Task: estimate the r²SCAN+rVV10 result for rhombohedral InF3 [R-3c, No. 167].
Answer: cohesive energy per atom 4.16 eV atom⁻¹
In experiments on it, the cohesive energy is 4.31 eV per atom (heats of formation).